{"formula": "PbTi on amorphous Al2O3", "xc": "r2SCAN meta-GGA", "remark": "a learned potential made the glass", "vacuum WF of the gate electrode with the dielectric removed [eV]": 4.00, "unrelaxed work of separation [J m⁻²]": 0.679}
{"formula": "Al3Hf gate electrode on a-HfO2", "xc": "r2SCAN meta-GGA", "remark": "a learned potential made the glass", "vacuum WF of the gate electrode with the dielectric removed [eV]": 4.12, "unrelaxed work of separation [J m⁻²]": 2.11}
{"formula": "AlMo on amorphous HfO2", "xc": "r2SCAN meta-GGA", "remark": "a learned potential made the glass", "vacuum WF of the gate electrode with the dielectric removed [eV]": 4.13, "unrelaxed work of separation [J m⁻²]": 2.13}
{"formula": "Os gate electrode on a-HfO2", "xc": "r2SCAN meta-GGA", "remark": "a learned potential made the glass", "vacuum WF of the gate electrode with the dielectric removed [eV]": 4.88, "unrelaxed work of separation [J m⁻²]": 2.29}